DFT results

Compound; Case; Functional; Remark; IR intensity per cell with the field normal to the surface [km/mol]
α-cristobalite SiO2(101) with 4.9 single silanols per nm²; "band of the Si-O stretch of OH bonded to Si (mixed with the motion of the slab's own bonds; one mode per cell) at the reacting site before the step O-MoCl4* + H2S → O-MoCl3(SH)* + HCl (earlier: MoCl5 binds at O-H and loses Cl as HCl), 1.6 nm² cell"; rev-vdW-DF2; not checked against measurements; 14